Calculated properties

When ZrSc7Pt4Zn2 [Cm] (middle pair) is calculated with HISS, the density of states within about 0.4 eV of the Fermi level is 0.480 states/eV per atom.
When a H_N center in MoN [P63/mmc] (1 in 16) is calculated with r2SCAN meta-GGA, the density of states within about 0.4 eV of the Fermi level is 0.378 states/eV per atom.